HSE06 ΔSCF on r²SCAN+rVV10 geometries run on F-terminated m-HfO2(-111) (18.3 F nm⁻²), surface Hf atom (bonded to 4 F and 4 O; 2.2 Å below the adsorbate-free surface's top heavy atom) beside intact adsorbed SiH2(NHtBu)2, coverage 0.76 per nm² (remark: its lab check passed, but had no case like this; the surface is metastable, as it has a lower form; its calibration, in a metal, may not carry over; a bond of the surface opens; less sure, as electrons probably drifted into a level that the hole pulls down; less sure for a transition metal in a compound) finished: Hf 4f7/2 core ionization energy (relative to the vacuum level of the surface with no adsorbate, calibrated using one experimental peak) = 24.92 eV